Calculated properties

Cd(OH)2 (P-3m1); r2SCAN+D4; lowest optical phonon frequency at Γ 246 cm^-1; ω_max(Γ) with LO–TO splitting 3791 cm^-1; out-of-plane static dielectric constant 4.76
Ni2Se (P4/nmm); DFT-r2SCAN; lowest optical phonon frequency at Γ 37 cm^-1; maximum phonon frequency ω_max at the Gamma point (no NAC) 228 cm^-1